{"formula": "ZrMnCo₄Zn₂", "sg": "No. 166", "xc": "DFT-r2SCAN", "bulk modulus [GPa]": 131}
{"formula": "Mg₅Ga₆O₁₄", "sg": "No. 12", "xc": "DFT-r2SCAN", "bulk modulus [GPa]": 168}
{"formula": "CuBeSe2", "sg": "P-4m2", "xc": "DFT-r2SCAN", "bulk modulus [GPa]": 76}
{"formula": "AlSiAsO₅", "sg": "No. 2", "xc": "DFT-r2SCAN", "bulk modulus [GPa]": 69}
{"formula": "KNaTaWO₆", "sg": "No. 160", "xc": "DFT-r2SCAN", "bulk modulus [GPa]": 219}
{"formula": "MgCo₂TiO₆", "sg": "No. 146", "xc": "r²SCAN+U", "bulk modulus [GPa]": 225}
{"formula": "Si3Se5S", "sg": "P42/m", "xc": "DFT-r2SCAN", "bulk modulus [GPa]": 8}
{"formula": "Be6SiO8", "sg": "Cmc21", "xc": "DFT-r2SCAN", "bulk modulus [GPa]": 185}
{"formula": "Bi2MnTiO6", "sg": "R3", "xc": "r²SCAN+U", "bulk modulus [GPa]": 94}
{"formula": "cesium tungstate", "sg": "No. 62", "xc": "DFT-r2SCAN", "bulk modulus [GPa]": 21}
{"formula": "ZnZrTe", "sg": "P4/nmm", "xc": "r²SCAN+rVV10", "bulk modulus [GPa]": 79}
{"formula": "Mg₂TiB₆", "sg": "No. 191", "xc": "DFT-r2SCAN", "bulk modulus [GPa]": 180}
{"formula": "HfZrSi", "sg": "Fmmm", "xc": "DFT-r2SCAN", "bulk modulus [GPa]": 140}
{"formula": "ThBiSb", "sg": "No. 139", "xc": "DFT-PBEsol", "bulk modulus [GPa]": 75}
{"formula": "HfBeGa₂", "sg": "No. 123", "xc": "DFT-PBEsol", "bulk modulus [GPa]": 124}
{"formula": "Ba₃Sc₂O₆", "sg": "No. 139", "xc": "DFT-r2SCAN", "bulk modulus [GPa]": 102}
{"formula": "chalcopyrite MgSnSb₂", "xc": "DFT-r2SCAN", "bulk modulus [GPa]": 41}
{"formula": "TiWRe2", "sg": "R-3m", "xc": "DFT-PBEsol", "bulk modulus [GPa]": 302}
{"formula": "Gd₄Al₄O₁₁", "sg": "No. 6", "xc": "DFT-r2SCAN", "bulk modulus [GPa]": 182}
{"formula": "sulvanite-type copper tantalum telluride", "xc": "r²SCAN+rVV10", "bulk modulus [GPa]": 38}
{"formula": "Bi2Te", "sg": "P-3m1", "xc": "r²SCAN+rVV10", "bulk modulus [GPa]": 54}
{"formula": "BiRuF6", "sg": "R-3", "xc": "DFT-r2SCAN", "bulk modulus [GPa]": 22}
{"formula": "La₄NdRu₄As₂P₂O₆", "sg": "No. 139", "xc": "DFT-PBEsol", "bulk modulus [GPa]": 90}
{"formula": "NbWSi₄", "sg": "No. 123", "xc": "DFT-r2SCAN", "bulk modulus [GPa]": 206}
{"formula": "PbHfV₂O₈", "sg": "No. 2", "xc": "DFT-r2SCAN", "bulk modulus [GPa]": 100}
{"formula": "ZnB₄Se₃", "sg": "No. 215", "xc": "DFT-r2SCAN", "bulk modulus [GPa]": 85}
{"formula": "Zr₃ON", "sg": "No. 148", "xc": "DFT-r2SCAN", "bulk modulus [GPa]": 195}
{"formula": "HfTe₂O₆", "sg": "No. 12", "xc": "DFT-r2SCAN", "bulk modulus [GPa]": 33}
{"formula": "Nb2MoBe2C4", "sg": "R-3m", "xc": "DFT-r2SCAN", "bulk modulus [GPa]": 287}
{"formula": "LaRh₄Sn₃Sb₉", "sg": "No. 146", "xc": "r²SCAN+rVV10", "bulk modulus [GPa]": 102}
{"formula": "Co₇Pt", "sg": "No. 225", "xc": "DFT-r2SCAN", "bulk modulus [GPa]": 209}
{"formula": "WRh₂", "sg": "No. 63", "xc": "DFT-r2SCAN", "bulk modulus [GPa]": 311}